Relaxed structures from a DFT study of Mo on Ga's site in GaAlAs2 (P-4m2)

They can include metastable forms and reference structures, such as a clean host or a free molecule. Learned potentials proposed many of the starting structures, and made any amorphous part.

A periodic cell (Al12As24Ga11Mo, charge -1, net moment 2 μB), relaxed in HSE06:
48
Lattice="-4.0142 -8.0284 -5.6691 4.0142 -8.0284 5.6691 -8.0284 4.0142 5.6691" pbc="T T T"
Al -2.005 -10.051 -2.794
Al -6.012 -6.012 -2.81
Al -1.998 -5.996 -2.799
As -1.989 -12.076 -1.419
As -6.022 -8.022 -1.412
As -1.992 -8.02 -1.423
As -6.031 -3.998 -1.41
As -1.989 -3.981 -1.412
Ga 0.002 -12.115 0.039
Ga -3.999 -8.013 -0.004
Ga -0.002 -8.028 0.014
Ga -8.072 -4.005 -0.026
Ga -4.007 -3.999 -0.002
Ga 0.002 -3.948 0.042
As 0.004 -10.058 1.392
As -4.003 -10.027 1.401
As -8.047 -6.014 1.421
As -4.016 -6.01 1.425
As -0.006 -6.005 1.397
As -8.044 -2.003 1.417
As -4.006 -1.998 1.425
As 0.014 -14.101 1.495
As 0.009 -1.958 1.493
Al -6.019 -10.043 2.799
Al -1.996 -10.038 2.826
Al -6.036 -6.029 2.831
Al -2.001 -6.031 2.833
Al -6.028 -1.993 2.823
Al -2.002 -2.008 2.861
As -6.043 -12.044 4.179
As -6.041 -8.048 4.226
As -2.004 -8.04 4.244
As 2.026 -8.037 4.17
As -6.036 -4.01 4.229
As -6.035 0.013 4.235
As -2.015 -4.029 4.25
Ga -4.027 -8.037 5.646
Ga 0.047 -8.037 5.629
Mo 4.005 -8.028 5.658
Ga -4.027 -4.028 5.659
Ga 0.011 -4.028 5.667
Ga -4.026 0.009 5.663
As -4.016 -6.036 7.071
As 0.021 -6.044 7.079
As -4.022 -2.01 7.064
Al -6.024 -6.028 8.473
Al -1.995 -6.022 8.47
Al -6.028 -2.012 8.475

A periodic cell (Al12As24Ga11Mo, charge -1, net moment 4 μB), relaxed in HSE06:
48
Lattice="-4.0142 -8.0284 -5.6691 4.0142 -8.0284 5.6691 -8.0284 4.0142 5.6691" pbc="T T T"
Al -1.984 -10.055 -2.8
Al -6.028 -5.998 -2.815
Al -1.997 -5.991 -2.808
As -1.997 -12.074 -1.42
As -6.02 -8.019 -1.419
As -1.989 -8.019 -1.431
As -6.004 -3.991 -1.404
As -1.977 -3.977 -1.412
Ga -0.014 -12.111 0.021
Ga -3.997 -8.015 -0.012
Ga -0.005 -8.027 0.009
Ga -8.025 -4.005 -0.013
Ga -3.99 -3.996 -0.002
Ga 0.015 -3.95 0.021
As -0.001 -10.062 1.39
As -4.002 -10.029 1.39
As -8.03 -6.017 1.417
As -4.014 -6.011 1.418
As -0.015 -5.994 1.389
As -8.037 -2.003 1.42
As -4.008 -1.995 1.42
As 0 -14.056 1.516
As 0.03 -2.009 1.521
Al -6.002 -10.06 2.807
Al -2.002 -10.039 2.824
Al 1.992 -10.026 2.813
Al -6.028 -6.035 2.833
Al -2.008 -6.026 2.834
Al 1.978 -6.027 2.808
Al -6.023 -1.996 2.827
Al -2.002 -2.008 2.85
As -5.938 -12.056 4.18
As -6.049 -8.054 4.232
As -2.045 -8.037 4.238
As 1.921 -8.023 4.164
As -6.036 -4.016 4.233
As -6.017 0.011 4.24
As -2.027 -4.025 4.251
Ga -0.005 -8.038 5.625
Ga -4.045 -8.031 5.656
Ga -4.031 -4.03 5.668
Ga 0.002 -4.028 5.66
Ga -4.013 -0.003 5.673
As -4.016 -6.032 7.09
As 0.018 -6.046 7.062
As -4.023 -2.019 7.085
Al -1.976 -6.017 8.475
Mo -4.027 -4.019 11.317

A periodic cell (Al12As24Ga11Mo, charge -2, net moment 1 μB), relaxed in HSE06:
48
Lattice="-4.0142 -8.0284 -5.6691 4.0142 -8.0284 5.6691 -8.0284 4.0142 5.6691" pbc="T T T"
Al -2.027 -10.068 -2.815
Al -5.997 -6.019 -2.832
Al -2.019 -5.992 -2.812
As -1.988 -12.088 -1.429
As -6.021 -8.024 -1.421
As -1.992 -8.028 -1.44
As -6.033 -4.005 -1.423
As -1.983 -3.985 -1.418
Ga 0.003 -12.125 0.037
Ga -3.994 -8.019 -0.013
Ga -0.009 -8.034 0.008
Ga -8.07 -4.006 -0.031
Ga -4.006 -3.998 -0.014
Ga 0.007 -3.947 0.047
As 0.008 -10.062 1.38
As -4.001 -10.037 1.388
As -8.049 -6.02 1.418
As -4.014 -6.01 1.415
As -0.001 -6.014 1.39
As -8.05 -2.007 1.419
As -4.003 -2.011 1.428
As 0.015 -14.122 1.462
As 0.005 -1.939 1.455
Al -6.009 -10.072 2.802
Al -1.992 -10.042 2.817
Al 1.996 -10.027 2.818
Al -6.036 -6.042 2.824
Al -1.999 -6.045 2.828
Al -6.029 -1.995 2.819
Al -1.98 -2.013 2.847
As -6.044 -12.056 4.201
As -6.041 -8.059 4.216
As -2.003 -8.05 4.242
As 2.046 -8.048 4.215
As -6.037 -4.019 4.221
As -2.02 -4.041 4.242
As -6.032 0.01 4.23
Ga 0.057 -8.051 5.63
Ga -4.028 -8.041 5.644
Ga -4.028 -4.044 5.659
Ga 0.012 -4.043 5.658
Ga -4.021 -0.002 5.662
As 0.021 -6.052 7.072
As -4.023 -6.046 7.077
As -4.023 -2.022 7.064
Al -1.989 -6.012 8.475
Al -6.031 -2.046 8.486
Mo -4.008 -4.009 11.323

A periodic cell (Al12As24Ga11Mo, charge -2, net moment 5 μB), relaxed in HSE06:
48
Lattice="-4.0142 -8.0284 -5.6691 4.0142 -8.0284 5.6691 -8.0284 4.0142 5.6691" pbc="T T T"
Al -2.049 -10.08 -2.826
Al -6.018 -6.006 -2.849
Al -2.043 -5.993 -2.82
As -2.013 -8.034 -1.455
As -2.025 -12.09 -1.42
As -6.036 -8.031 -1.442
As -6.016 -4.01 -1.405
As -1.982 -3.996 -1.404
Ga -0.053 -12.085 0.037
Ga -4.014 -8.03 -0.028
Ga -0.034 -8.039 0.005
Ga -8.028 -4.01 -0.008
Ga -3.999 -4.008 -0.01
Ga -0.007 -4.006 0.044
As -4.033 -10.03 1.393
As -0.036 -10.049 1.391
As -8.055 -6.03 1.426
As -4.035 -6.025 1.414
As -0.031 -6.039 1.406
As -8.058 -2.012 1.439
As -4.026 -2.014 1.426
As -0.004 -13.998 1.488
As -0.013 -2.085 1.485
Al -6.022 -10.068 2.844
Al -2.031 -10.049 2.826
Al 1.95 -10.03 2.841
Al -6.047 -6.046 2.838
Al -2.031 -6.044 2.839
Al -6.036 -2.006 2.836
Al -2.003 -2.035 2.835
Al 1.958 -6.082 2.853
As -5.931 -12.05 4.195
As -2.079 -8.051 4.248
As 1.923 -8.065 4.205
As -6.048 -4.027 4.244
As -6.076 -8.049 4.253
As -2.06 -4.041 4.261
As -6.034 -0.006 4.257
Ga -0.022 -8.052 5.621
Ga -4.071 -8.036 5.679
Ga -4.048 -4.049 5.701
Ga -0.023 -4.041 5.666
Ga -4.018 -0.021 5.677
Mo -8.02 4.005 5.661
As -0.01 -6.062 7.069
As -4.044 -6.048 7.128
As -4.042 -2.029 7.111
Al -1.995 -6.011 8.516

A periodic cell (Al12As24Ga11Mo, charge +2, net moment 1 μB), relaxed in DD-RSH-CAM with forces of up to 0.15 eV/Å left:
48
Lattice="-4.0142 -8.0284 -5.6691 4.0142 -8.0284 5.6691 -8.0284 4.0142 5.6691" pbc="T T T"
Al -6.045 -6.029 -2.832
As -2.015 -12.03 -1.426
As -6.017 -8.032 -1.425
As -1.993 -8.028 -1.422
As -6.023 -4.025 -1.431
As -2.016 -4.023 -1.431
Mo -0.009 -16.044 0.008
Ga -4.002 -8.025 -0.023
Ga -8.012 -4.018 0.004
Ga -4.014 -4.022 -0.014
As -0.006 -14.017 1.434
As -4.009 -10.032 1.434
As 0.002 -10.034 1.44
As -8.02 -6.033 1.426
As -4.005 -6.028 1.441
As 0.005 -6.023 1.439
As -8.025 -2.012 1.425
As -4.019 -2.019 1.432
As 0.003 -2.027 1.424
Al -6.021 -10.02 2.817
Al -2.004 -10.038 2.831
Al -10.015 -6.011 2.829
Al -6.014 -6.016 2.821
Al -1.997 -6.015 2.834
Al -10.018 -2.014 2.828
Al -6.022 -2.014 2.821
Al -2.022 -2.005 2.829
As -6.02 -12.047 4.235
As -6.011 -8.026 4.236
As -2.009 -8.033 4.236
As 1.989 -8.029 4.243
As -6.025 -4.016 4.246
As -2.012 -4.005 4.246
As -6.017 -0.011 4.236
Ga -8.023 -7.994 5.633
Ga -4.019 -4.015 5.649
Ga -8.027 -0.027 5.635
Ga -4.013 -0.007 5.646
Ga -4.011 -8.028 5.652
Ga -0.033 -8.027 5.687
Ga -8.019 -4.013 5.677
Ga -0.004 -4.007 5.654
As -4.019 -6.024 7.091
As -0.011 -6.011 7.104
As -4.013 -2.008 7.096
Al -6.013 -6.041 8.486
Al -2.021 -6.044 8.489
Al -6.012 -1.981 8.49

A periodic cell (Al12As24Ga11Mo, charge +1, net moment 2 μB), relaxed in DD-RSH-CAM with forces of up to 0.12 eV/Å left:
48
Lattice="-4.0142 -8.0284 -5.6691 4.0142 -8.0284 5.6691 -8.0284 4.0142 5.6691" pbc="T T T"
Mo -4.016 -8.019 -5.638
Al -6.053 -6.029 -2.825
As -2.019 -12.038 -1.432
As -6.011 -8.03 -1.429
As -2.007 -8.025 -1.432
As -6.033 -4.017 -1.435
As -2.019 -4.015 -1.437
Ga -4.008 -8.028 0.004
Ga -8.015 -4.021 0.029
Ga -4.023 -4.021 -0.002
As -0.006 -14.021 1.424
As -4.016 -10.035 1.432
As 0.006 -10.033 1.43
As -8.021 -6.035 1.429
As -4.006 -6.02 1.42
As 0.011 -6.026 1.433
As -8.023 -1.998 1.416
As -4.018 -2.017 1.423
As -0.002 -2.03 1.41
Al -6.034 -10.021 2.82
Al -2.006 -10.039 2.834
Al -10.017 -6.013 2.837
Al -6.008 -6.02 2.829
Al -2.005 -6.019 2.832
Al -10.011 -2.013 2.832
Al -6.021 -2.016 2.829
Al -2.028 -2.003 2.841
As -6.008 -8.03 4.226
As -1.995 -8.031 4.23
As -6.024 -4.017 4.231
As -2.012 -4.013 4.232
As -6.012 -0.008 4.227
As -6.037 -12.043 4.256
As 2.018 -8.027 4.258
Ga -8.022 -7.996 5.622
Ga -8.026 -0.036 5.622
Ga -4.004 -8.025 5.658
Ga -0.02 -8.03 5.698
Ga -8.022 -4.013 5.663
Ga -4.019 -4.019 5.657
Ga -0.013 -4.001 5.668
Ga -4.009 -0.002 5.662
As -4.016 -6.023 7.084
As -0.017 -6.008 7.093
As -4.014 -2.013 7.076
Al -6.005 -6.039 8.491
Al -2.025 -6.039 8.496
Al -5.999 -1.985 8.493

A periodic cell (Al12As24Ga11Mo, net moment 1 μB), relaxed in DD-RSH-CAM with forces of up to 0.11 eV/Å left:
48
Lattice="-4.0142 -8.0284 -5.6691 4.0142 -8.0284 5.6691 -8.0284 4.0142 5.6691" pbc="T T T"
Al -6.023 -6.019 -2.841
As -1.999 -12.047 -1.439
As -6.009 -8.027 -1.442
As -1.999 -8.025 -1.447
As -6.008 -4.013 -1.438
As -1.99 -4.011 -1.449
Ga -4.009 -12.038 -0.011
Ga -4.001 -8.027 -0.011
Ga -8.013 -4.017 -0.01
Ga -3.995 -4.013 -0.015
As 0.006 -14.068 1.417
As -4.008 -10.033 1.419
As 0.011 -10.035 1.411
As -8.018 -6.027 1.417
As -4.003 -6.018 1.413
As 0.011 -6.026 1.416
As -8.018 -2.002 1.407
As -4.008 -2.01 1.415
As 0.01 -1.992 1.407
Al -6.021 -10.037 2.82
Al -1.996 -10.037 2.825
Al -10.023 -6.024 2.828
Al -6.011 -6.024 2.823
Al -1.999 -6.023 2.826
Al -10.016 -2.005 2.821
Al -6.015 -2.008 2.82
Al -2.002 -2.007 2.827
As -6.024 -12.045 4.245
As -6.024 -8.033 4.219
As -2.009 -8.033 4.229
As 2.016 -8.031 4.238
As -6.02 -4.015 4.223
As -2.007 -4.015 4.228
As -6.016 -0.004 4.224
Ga -8.023 -8.036 5.66
Ga -4.018 -8.025 5.652
Ga -0.003 -8.031 5.658
Ga -8.023 -4.013 5.66
Ga -4.014 -4.022 5.656
Ga -8.021 -0.001 5.658
Ga -4.007 -0.001 5.654
As -4.008 -6.026 7.084
As -0.001 -6.02 7.082
As -4.011 -2.011 7.074
Al -6.01 -6.027 8.487
Al -2.003 -6.026 8.493
Al -6.009 -2.002 8.49
Mo -4.017 -4.01 11.323

A periodic cell (Al12As24Ga11Mo, charge -1), relaxed in DD-RSH-CAM with forces of up to 0.19 eV/Å left:
48
Lattice="-4.0142 -8.0284 -5.6691 4.0142 -8.0284 5.6691 -8.0284 4.0142 5.6691" pbc="T T T"
Al -2.02 -10.068 -2.836
Al -6.008 -6.017 -2.842
As -1.997 -8.035 -1.455
As -1.994 -12.07 -1.431
As -6.025 -8.034 -1.443
As -6.017 -4.019 -1.424
As -1.985 -4.014 -1.43
Ga 0 -12.096 0.019
Ga -4.003 -8.035 -0.027
Ga -0.007 -8.037 -0.003
Ga -8.041 -4.025 -0.022
Ga -3.998 -4.015 -0.008
Ga 0.005 -3.994 0.023
As 0.01 -14.108 1.428
As 0.004 -10.055 1.399
As -4.006 -10.037 1.405
As -8.032 -6.033 1.425
As -4.01 -6.031 1.415
As 0.001 -6.03 1.413
As -8.034 -2.016 1.412
As -4.008 -2.014 1.427
As 0.006 -1.974 1.42
Al -6.011 -10.069 2.822
Al -1.998 -10.052 2.821
Al 1.997 -10.048 2.826
Al -6.023 -6.041 2.828
Al -2.004 -6.037 2.831
Al 2.002 -6.046 2.829
Al -10.038 -1.994 2.829
Al -6.026 -2.011 2.821
Al -1.986 -2.03 2.833
As -6.04 -12.058 4.24
As -6.037 -8.055 4.22
As 2.019 -8.051 4.228
As -2.017 -8.05 4.232
As -6.026 -4.024 4.224
As -2.02 -4.035 4.246
As -6.028 -0.009 4.229
Ga 0.014 -8.046 5.64
Ga -4.029 -8.038 5.654
Ga -4.025 -4.041 5.675
Ga 0.008 -4.031 5.661
Ga -4.016 -0.009 5.66
As -4.016 -6.047 7.099
As 0.006 -6.044 7.079
As -4.019 -2.018 7.082
Al -1.989 -6.023 8.498
Mo -4.028 -4.02 11.31

A periodic cell (Al12As24Ga11Mo, charge -2, net moment 3 μB), relaxed in DD-RSH-CAM:
48
Lattice="-4.0142 -8.0284 -5.6691 4.0142 -8.0284 5.6691 -8.0284 4.0142 5.6691" pbc="T T T"
Al -2.031 -10.063 -2.824
Al -2.025 -6 -2.825
Al -6.035 -5.948 -2.791
As -2.049 -12.096 -1.462
As -6.041 -8.033 -1.466
As -2.038 -8.034 -1.442
As -6.057 -3.962 -1.377
As -2.05 -3.976 -1.446
Ga -0.04 -12.124 -0.033
Ga -0.042 -8.051 0.008
Ga -4.054 -8.04 0.004
Ga -8.117 -4 -0.02
Ga -4.043 -4.004 0.019
Ga -0.046 -3.955 -0.013
As -4.038 -10.058 1.421
As -0.094 -10.107 1.367
As -8.067 -6.024 1.41
As -4.027 -6.03 1.431
As -0.092 -5.99 1.364
As -8.072 -1.988 1.405
As -0.023 -14.066 1.485
As -4.025 -2.075 1.512
As -0.025 -1.997 1.485
Al -6.05 -10.098 2.832
Al -6.055 -6.047 2.816
Al -6.072 -2.008 2.829
Al -2.047 -9.96 2.888
Al -2.037 -6.149 2.896
Al -2.017 -2.096 2.891
As 1.765 -8.037 3.894
As -6.047 -8.066 4.21
As -6.07 -4.033 4.228
As -6.055 0.01 4.226
As -6.167 -12.052 4.3
As -2.034 -4.101 4.272
As -1.808 -8.061 4.365
Ga -3.941 -8.061 5.53
Mo 3.618 -8.03 5.645
Ga -4.02 0.001 5.638
Ga -4.055 -4.056 5.671
Ga -0.02 -4.056 5.683
Ga 1.047 -8.047 6.296
As -4.035 -6.096 7.041
As -4.026 -2.009 7.047
As -0.018 -5.992 7.167
Al -6.073 -6.074 8.369
Al -6.077 -1.981 8.369
Al -2.058 -5.986 8.512

A periodic cell (Al12As24Ga11Mo, charge +3), relaxed in DD-RSH-CAM:
48
Lattice="-4.0142 -8.0284 -5.6691 4.0142 -8.0284 5.6691 -8.0284 4.0142 5.6691" pbc="T T T"
Mo -4.033 -8.007 -5.627
Al -6.065 -6.055 -2.819
As -6.034 -4.028 -1.463
As -2.032 -12.019 -1.426
As -6.004 -8.037 -1.421
As -2.018 -8.022 -1.403
As -2.043 -4.01 -1.429
Ga -4.035 -12.016 -0.001
Ga -4.023 -8.034 0.027
Ga -4.044 -4.047 0.007
Ga -7.962 -4.041 0.068
As -0.006 -1.983 1.344
As 0.015 -14.026 1.364
As -4.021 -10.049 1.445
As -8.025 -6.06 1.428
As -4.014 -6.031 1.426
As 0.007 -6.035 1.448
As -8.011 -2.001 1.408
As -4.025 -2.032 1.41
As -0.004 -10.014 1.456
Al -6.043 -9.985 2.803
Al -2.021 -10.038 2.838
Al -6.008 -6.016 2.827
Al -2.014 -6.003 2.824
Al -6.018 -2.033 2.837
Al -9.99 -5.988 2.855
Al -9.973 -2.028 2.851
Al -2.069 -1.995 2.856
As -5.98 -8.025 4.232
As -1.987 -8.018 4.205
As -6.019 -4.027 4.238
As -1.992 -4.008 4.218
As -5.995 -0.016 4.232
As -6.125 -12.063 4.311
As 2.054 -8.019 4.317
Ga -8.008 -7.919 5.578
Ga -4.003 -4.007 5.632
Ga -8.019 -0.098 5.578
Ga -3.98 -8.028 5.659
Ga -0.093 -8.029 5.749
Ga -8.007 -4.01 5.659
Ga -3.999 -0.018 5.664
As -4.007 -6.007 7.062
As -0.01 -5.987 7.095
As -4.014 -2.028 7.077
Al -5.986 -6.065 8.464
Al -2.03 -6.087 8.466
Al -5.99 -1.937 8.478

A periodic cell (Al12As24Ga11Mo, charge -3, net moment 4 μB), relaxed in DD-RSH-CAM:
48
Lattice="-4.0142 -8.0284 -5.6691 4.0142 -8.0284 5.6691 -8.0284 4.0142 5.6691" pbc="T T T"
Al -2.053 -10.088 -2.827
Al -2.04 -5.976 -2.828
Al -6.024 -5.942 -2.822
As -6.041 -8.036 -1.491
As -2.046 -8.034 -1.469
As -2.042 -12.107 -1.446
As -6.059 -3.964 -1.382
As -2.027 -3.97 -1.43
Ga -0.052 -12.089 -0.009
Ga -4.056 -8.042 -0.016
Ga -0.055 -8.046 -0.004
Ga -8.112 -3.996 -0.024
Ga -4.037 -3.993 0.006
Ga -0.041 -3.994 0.009
As -4.053 -10.056 1.411
As -0.109 -10.072 1.359
As -8.076 -6.028 1.412
As -4.034 -6.026 1.412
As -0.102 -6.023 1.367
As -8.076 -1.984 1.406
As -0.008 -13.976 1.491
As -4.028 -2.065 1.495
As -0.015 -2.084 1.481
Al 1.928 -10.071 2.725
Al 1.929 -6.024 2.731
Al -6.063 -10.093 2.841
Al -6.058 -6.045 2.808
Al -6.066 -2.01 2.819
Al -2.06 -9.958 2.879
Al -2.052 -6.151 2.892
Al -2.005 -2.106 2.861
As 1.835 -8.046 3.92
As -6.067 -8.053 4.214
As -6.069 -4.033 4.227
As -6.058 -0.001 4.228
As -6.14 -12.047 4.288
As -2.054 -4.101 4.273
As -1.826 -8.062 4.358
Ga -3.954 -8.054 5.53
Ga -4.013 -0.002 5.632
Mo 3.699 -8.028 5.694
Ga -4.062 -4.063 5.689
Ga -0.029 -4.062 5.677
Ga 1.127 -8.04 6.313
As -4.052 -6.104 7.06
As -4.046 -2.003 7.056
As -0.026 -6.003 7.154
Al -2.056 -5.986 8.522

A periodic cell (Al12As24Ga11Mo, charge -1, net moment 2 μB), relaxed in DD-RSH-CAM:
48
Lattice="-4.0142 -8.0284 -5.6691 4.0142 -8.0284 5.6691 -8.0284 4.0142 5.6691" pbc="T T T"
Al -2.007 -10.052 -2.793
Al -6.012 -6.011 -2.81
Al -1.999 -5.996 -2.799
As -1.985 -12.076 -1.422
As -6.02 -8.021 -1.417
As -1.993 -8.02 -1.429
As -6.036 -3.998 -1.415
As -1.986 -3.981 -1.416
Ga 0.003 -12.124 0.043
Ga -3.998 -8.015 -0.003
Ga -0.002 -8.027 0.013
Ga -8.077 -4.007 -0.025
Ga -4.008 -3.997 -0.005
Ga 0.003 -3.942 0.045
As 0.004 -10.059 1.393
As -4.003 -10.028 1.409
As -8.048 -6.016 1.429
As -4.016 -6.008 1.427
As -0.007 -6.004 1.403
As -8.046 -2.001 1.419
As -4.005 -2 1.433
As 0.014 -14.114 1.5
As 0.009 -1.946 1.496
Al -6.021 -10.043 2.798
Al -1.993 -10.037 2.826
Al -6.035 -6.029 2.831
Al -2.002 -6.032 2.833
Al -6.031 -1.993 2.823
Al -2 -2.007 2.861
As -6.047 -12.044 4.175
As -6.043 -8.048 4.221
As -1.997 -8.04 4.241
As 2.032 -8.036 4.164
As -6.035 -4.01 4.224
As -2.017 -4.03 4.245
As -6.038 0.013 4.23
Ga -4.026 -8.035 5.644
Ga 0.054 -8.04 5.631
Ga -4.028 -4.031 5.661
Ga 0.011 -4.026 5.665
Ga -4.027 0.011 5.661
As -4.016 -6.039 7.08
As 0.023 -6.043 7.081
As -4.023 -2.007 7.066
Al -6.026 -6.028 8.474
Al -1.993 -6.021 8.471
Al -6.027 -2.01 8.475
Mo -4.024 -4.013 11.321

A periodic cell (Al12As24Ga11Mo, charge -1, net moment 4 μB), relaxed in DD-RSH-CAM:
48
Lattice="-4.0142 -8.0284 -5.6691 4.0142 -8.0284 5.6691 -8.0284 4.0142 5.6691" pbc="T T T"
Al -1.984 -10.055 -2.797
Al -6.03 -5.997 -2.812
Al -1.997 -5.99 -2.805
As -1.995 -12.076 -1.426
As -6.021 -8.018 -1.423
As -1.989 -8.019 -1.436
As -6.007 -3.99 -1.406
As -1.977 -3.976 -1.417
Ga -0.013 -12.119 0.022
Ga -3.997 -8.014 -0.012
Ga -0.004 -8.027 0.01
Ga -8.03 -4.005 -0.012
Ga -3.99 -3.996 -0.001
Ga 0.014 -3.943 0.022
As -0.001 -10.066 1.393
As -4 -10.028 1.396
As -8.032 -6.017 1.425
As -4.015 -6.01 1.424
As -0.017 -5.99 1.392
As -8.038 -2.001 1.425
As -4.007 -1.995 1.428
As -0.001 -14.063 1.527
As 0.03 -2.001 1.529
Al -6.002 -10.06 2.804
Al -2 -10.039 2.824
Al 1.991 -10.027 2.81
Al -6.029 -6.035 2.833
Al -2.008 -6.026 2.833
Al 1.977 -6.027 2.805
Al -6.025 -1.996 2.827
Al -2.002 -2.008 2.853
As -5.938 -12.057 4.17
As -6.05 -8.056 4.225
As -2.041 -8.037 4.232
As 1.924 -8.023 4.154
As -6.036 -4.015 4.227
As -2.027 -4.026 4.247
As -6.018 0.012 4.233
Ga 0 -8.04 5.624
Ga -4.044 -8.031 5.654
Ga -4.031 -4.031 5.669
Ga 0.003 -4.028 5.659
Ga -4.014 -0.002 5.672
As -4.016 -6.034 7.096
As 0.02 -6.047 7.065
As -4.024 -2.019 7.09
Al -1.974 -6.018 8.472
Mo -4.025 -4.018 11.316

A periodic cell (Al12As24Ga11Mo, charge -2, net moment 1 μB), relaxed in DD-RSH-CAM with forces of up to 0.11 eV/Å left:
48
Lattice="-4.0142 -8.0284 -5.6691 4.0142 -8.0284 5.6691 -8.0284 4.0142 5.6691" pbc="T T T"
Al -2.029 -10.068 -2.814
Al -5.996 -6.02 -2.834
Al -2.02 -5.992 -2.812
As -1.987 -12.089 -1.434
As -6.018 -8.023 -1.427
As -1.994 -8.028 -1.446
As -6.039 -4.006 -1.429
As -1.983 -3.983 -1.422
Ga 0.004 -12.13 0.036
Ga -3.993 -8.02 -0.01
Ga -0.008 -8.033 0.006
Ga -8.075 -4.008 -0.028
Ga -4.01 -3.996 -0.017
Ga 0.007 -3.945 0.046
As 0.008 -10.063 1.382
As -4.002 -10.039 1.397
As -8.05 -6.021 1.426
As -4.015 -6.007 1.417
As -0.002 -6.013 1.397
As -8.051 -2.006 1.422
As -4.002 -2.014 1.437
As 0.016 -14.129 1.462
As 0.006 -1.933 1.453
Al -6.013 -10.075 2.803
Al -1.99 -10.041 2.817
Al 1.995 -10.024 2.82
Al -6.035 -6.041 2.824
Al -2.001 -6.046 2.828
Al -6.031 -1.995 2.819
Al -1.977 -2.012 2.846
As -6.05 -12.056 4.203
As -6.041 -8.06 4.21
As -1.995 -8.05 4.239
As 2.054 -8.046 4.217
As -6.035 -4.018 4.216
As -2.023 -4.041 4.234
As -6.034 0.011 4.224
Ga 0.063 -8.053 5.635
Ga -4.025 -8.04 5.642
Mo -8.021 -12.037 5.654
Ga -4.029 -4.046 5.661
Ga 0.009 -4.041 5.656
Ga -4.02 0 5.66
As -4.023 -6.048 7.085
As 0.021 -6.05 7.076
As -4.024 -2.02 7.065
Al -1.989 -6.01 8.476
Al -6.029 -2.049 8.487

A periodic cell (Al12As24Ga11Mo, charge -2, net moment 5 μB), relaxed in DD-RSH-CAM:
48
Lattice="-4.0142 -8.0284 -5.6691 4.0142 -8.0284 5.6691 -8.0284 4.0142 5.6691" pbc="T T T"
Al -2.05 -10.081 -2.824
Al -6.02 -6.006 -2.848
Al -2.042 -5.992 -2.818
As -2.013 -8.034 -1.462
As -2.023 -12.093 -1.424
As -6.034 -8.03 -1.446
As -6.022 -4.01 -1.408
As -1.979 -3.994 -1.409
Ga -0.053 -12.092 0.039
Ga -4.013 -8.03 -0.028
Ga -0.034 -8.037 0.003
Ga -8.034 -4.011 -0.006
Ga -3.999 -4.006 -0.013
Ga -0.006 -4.001 0.045
As -4.031 -10.03 1.399
As -0.037 -10.05 1.391
As -8.056 -6.032 1.435
As -4.035 -6.023 1.415
As -0.033 -6.037 1.41
As -8.059 -2.01 1.442
As -4.026 -2.016 1.433
As -0.004 -14.006 1.498
As -0.014 -2.081 1.493
Al -6.023 -10.067 2.842
Al -2.029 -10.049 2.827
Al 1.947 -10.029 2.84
Al -6.045 -6.046 2.838
Al -2.033 -6.044 2.839
Al -6.038 -2.007 2.836
Al -2.003 -2.035 2.837
Al 1.957 -6.082 2.85
As -5.935 -12.049 4.188
As -2.074 -8.052 4.246
As 1.93 -8.064 4.199
As -6.078 -8.049 4.247
As -6.044 -4.027 4.239
As -6.036 -0.005 4.25
As -2.064 -4.042 4.256
Ga -0.015 -8.055 5.621
Ga -4.071 -8.035 5.677
Ga -4.049 -4.051 5.706
Ga -0.024 -4.038 5.664
Ga -4.019 -0.019 5.675
Mo -8.017 4.003 5.663
As -4.044 -6.052 7.137
As -0.009 -6.061 7.07
As -4.043 -2.026 7.114
Al -1.993 -6.011 8.514

A periodic cell (Al12As24Ga11Mo, net moment 3 μB), relaxed in DD-RSH-CAM:
48
Lattice="-4.0142 -8.0284 -5.6691 4.0142 -8.0284 5.6691 -8.0284 4.0142 5.6691" pbc="T T T"
Mo -4.008 -8.019 -5.645
Al -1.989 -10.046 -2.788
Al -6.044 -6.01 -2.793
Al -1.983 -5.996 -2.789
As -1.994 -12.071 -1.42
As -6.021 -8.024 -1.413
As -1.994 -8.02 -1.423
As -6.061 -3.998 -1.404
As -2.008 -3.98 -1.406
Ga -4.001 -8.015 -0.001
Ga -8.093 -4.008 -0.002
Ga -4.029 -4.004 0.006
Ga 0 -3.96 0.008
As 0.003 -10.063 1.399
As -3.997 -10.028 1.406
As -8.046 -6.019 1.426
As -4.016 -6.013 1.428
As -0.002 -5.999 1.408
As -8.045 -1.999 1.418
As -4.01 -2.001 1.433
As 0.003 -14.049 1.53
As 0 -1.998 1.522
Al -6.018 -10.028 2.781
Al -1.997 -10.044 2.828
Al -6.03 -6.027 2.828
Al -2.003 -6.024 2.831
Al -6.032 -1.999 2.824
Al -2.027 -2.013 2.877
As -6.05 -12.045 4.147
As -6.022 -8.048 4.219
As -1.972 -8.038 4.229
As 2.046 -8.033 4.156
As -6.031 -4.014 4.223
As -6.035 0.013 4.226
As -2.019 -4.033 4.251
Ga -4.002 -8.039 5.636
Ga 0.06 -8.043 5.644
Ga -8.017 -8.085 5.669
Ga -8.022 -4.011 5.675
Ga -4.029 -4.032 5.66
Ga 0.004 -4.021 5.666
Ga -4.028 0.01 5.66
As -4.017 -6.045 7.069
As 0.021 -6.04 7.073
As -4.018 -2.008 7.059
Al -6.018 -6.041 8.464
Al -2 -6.039 8.452
Al -6.014 -1.994 8.464
